Computed values

formula; system; functional; remark; result
Co at the Rh/TaN coincidence phase boundary, (111) plane of Rh against the N-terminated (0001) plane of WC-type TaN; substituting on the most compressed Rh site, one solute atom per 1.00 nm², matched at 16:13 surface cells, rotated by 13.9°, TaN strained by 1.5% and 1.5%; DFT (r2SCAN); "not checked against measurements; an idealized interface, with no sites tried inside the TaN"; E_seg relative to a substitutional site in bulk Rh (negative if bound) -0.12 eV
Ge impurity at the Σ5 (210)[001] symmetric tilt grain boundary in face-centered cubic Rh; substituting for Rh 1.1 Å from the boundary plane, one solute atom per 0.81 nm²; DFT (r2SCAN); this method missed its lab check; E_seg relative to a substitutional site in bulk Rh (negative if bound) -0.83 eV
Mg segregant at the N-terminated Rh(111)/TiN(111) coincidence interface; one solute atom per 1.00 nm², matched at 16:13 surface cells, rotated by 13.9°, TiN strained by -0.4% and -0.4%; DFT (PBEsol); "not checked against measurements; an idealized interface, with no sites tried inside the TiN"; segregation energy at the most stable site, relative to a substitutional site in bulk Rh (negative = favorable segregation) -1.19 eV